## tetragonal (P42/nmc) ZrO<sub>2</sub> co-doped with Al on 6.25% and Ga on 6.25% of the cation sites, with compensating vacancies on 3.12% of the O sites, relaxed lattice parameters and positions (zero stress), one Zr<sub>28</sub>Al<sub>2</sub>Ga<sub>2</sub>O<sub>62</sub> SQS, no configurational averaging
HSE06 results
remark: not checked against measurements; the tetragonal cell is distorted, and is tetragonal only on average
computed VBM–CBM gap (counting any defect levels): 5.4 eV

## InGaZnO<sub>4</sub> in the amorphous state, Zn atom (neighbours O at 1.91, 1.96, 1.99 and 2.24 Å; nearest metal Ga at 2.90 Å), quenched structure 2, no defects
HSE06 ΔSCF on r2SCAN geometries results
remark: not checked against measurements; a learned potential made the glass
core-electron binding energy shift ΔCEBE of Zn 2p from the Zn mean in the defect-free film: -0.06 eV

## antipolar orthorhombic HfO<sub>2</sub> (Pbca) with 6.25% N substitution on the anion sublattice and 3.12% compensating vacancies on the O sublattice, fully relaxed Hf<sub>32</sub>O<sub>58</sub>N<sub>4</sub> supercell
r2SCAN+rVV10 results
Bader charge of Hf (average): 2.70 e
Bader charge of N (average): -1.78 e
Bader charge of O (average): -1.37 e

## amorphous HfO<sub>2</sub> surface bearing 6.7 OH groups per nm², reaction [C2H5O]* + HfI4 → I* + [C2H5O]HfI3 at a full inhibitor layer of ethanol (bound by EtOH + OH* → C2H5O* + H2O; 5.9 per nm²), 10 Pa gas pressure, 1.19 nm² cell
transition-state theory on rev-vdW-DF2//r2SCAN+rVV10 results
remark: not checked against measurements; from a constrained structure, not a true saddle; in the adsorbed product the ligand only bridges to the surface; one patch of a glass that a learned potential made; the products lie above the transition state; with estimated vibrations
log k<sub>b</sub> (base 10, backward reaction, s⁻¹) at 250 °C: 11.3

## amorphous SiO2 with 4.1 Si-CH3 per nm², surface C atom (bonded to 3 H, and to Cl of the adsorbate; 0.9 Å below the adsorbate-free surface's top heavy atom) beside reacted Cl2 (split into CH3Cl (with CH3 from the slab, with no bond to the surface) and Cl (on Si)), coverage 0.69 per nm²
r2SCAN on r2SCAN+rVV10 geometries results
remark: one small patch, and a learned potential made the glass; other products may be lower
Q<sub>Bader</sub> of C (ground state): 0.04 e
q<sub>Bader</sub>(C) with the core hole (hole charge included): -0.89 e

## reaction of adsorbed cyclo[C(CH)CHCHCHCH] with adsorbed O to adsorbed cyclo[C(C)CHCHCHCH] and OH on Ru(0001)
harmonic transition-state theory on optB88-vdW//rev-vdW-DF2 results
remark: the same calculation in rev-vdW-DF2 missed its lab check on barriers
common logarithm of the rate constant of the forward reaction in s⁻¹ per site, at 200 °C and unit coverages: -1.6
common logarithm of the rate constant of the forward reaction in s⁻¹ per site, at 300 °C and unit coverages: 1.0
common logarithm of the rate constant of the forward reaction in s⁻¹ per site, at 400 °C and unit coverages: 2.8
log10 of the reverse rate coefficient in s⁻¹ per surface site at 300 °C, for unit coverages of the reacting species: 4.8

## AlN(10-10) with NH<sub>2</sub> on every surface Al and H on every surface N, one per atom, reaction N-AlMe(OiPr)* + H → N-Al(OiPr)(CH2)* + H2 (hydrogen abstraction by a radical; following N-H* + AlMe2(OiPr) → N-AlMe(OiPr)* + CH4; the grafted Al is bonded to one N and one NH2 of the surface), surface supercell of 0.93 nm²
transition-state theory on RPBE//r2SCAN+rVV10 results
remark: not checked against measurements
log10 of the reaction rate per free site in s⁻¹ from the gas at 1 Torr and 100 °C: 3.4
log10 of the reaction rate per free site in s⁻¹ from the gas at 1 Torr and 200 °C: 3.7
log10 of the reaction rate per free site in s⁻¹ from the gas at 1 Torr and 300 °C: 4.0
log10 of the reaction rate per free site in s⁻¹ from the gas at 1 Torr and 400 °C: 4.2

## gaseous AlEtCl2, name: dichloro(ethyl)aluminium
binary-encounter-Bethe (BEB) theory on Hartree-Fock orbitals with an ωB97M-V threshold results
remark: not checked against measurements
total electron-impact ionization cross section Q<sub>ion</sub>(100 eV): 13.6 Å²
total electron-impact ionization cross section Q<sub>ion</sub>(200 eV): 10.5 Å²
total electron-impact ionization cross section Q<sub>ion</sub>(500 eV): 6.02 Å²
total electron-impact ionization cross section Q<sub>ion</sub>(1000 eV): 3.61 Å²

## gas-phase reaction [Ga(NMe2)3]2 → 2 Ga(NMe2)3
a collision-limit estimate on PBE0-D3(BJ) results
remark: not checked against measurements
log10 k<sub>∞</sub> (s⁻¹), upper bound, 200 °C: 3.3
log10 k<sub>∞</sub> (s⁻¹), upper bound, 300 °C: 6.3
log10 k<sub>∞</sub> (s⁻¹), upper bound, 400 °C: 8.3

## aqueous cleavage of the Si-O bond of Si(OCH3)2(CH2OC(O)(CH2CH2CH3))-OCH3 by acid hydrolysis with H3O⁺, associative attack at 1 molar etchant, with 3 more water molecules included explicitly
r2SCAN-D4/SMD//B3LYP-D4 results
remark: this method missed its lab check; probably too high, as the hydronium must stay beside the bond
Δ‡G at 25 °C (greatest increase from the reactants or any preceding local minimum): 64.9 kJ mol⁻¹
log10 of the Eyring rate constant per bond (s⁻¹) at 25 °C and 1 M etchant: 1.4

## CH2CHC(O)CCHC/Mo(110) adsorption system
RPBE//rev-vdW-DF2 results
remark: the same calculation in rev-vdW-DF2 missed its lab check
energy of formation from CH<sub>4</sub>(g), H<sub>2</sub>O(g) and H<sub>2</sub>(g): 7.05 eV

## gaseous AuI2, name: gold diiodide
ωB97M-V without VV10//ωB97X-D3(BJ) results
remark: not checked against measurements
mean static electronic polarisability: 50.6 Å³